Simulation summary

When Al substituting for Si at the coincidence interface of C54 TiSi2(001) with Ta-terminated WC-type TaN(0001) (one solute atom per 1.38 nm², matched at 7:19 surface cells, rotated by 4.2°, TaN strained by -1.2% and -1.8%, with a the shortest axis and c the longest) is calculated with DFT (r2SCAN) (remark: not checked against measurements; an idealized interface, with no sites tried inside the TaN; the host has moments that may be an artifact; the conductor would break within itself first), the free-surface segregation energy from a substitutional site in bulk TiSi2 (negative if bound), solute on the TiSi2 fracture surface is -0.76 eV.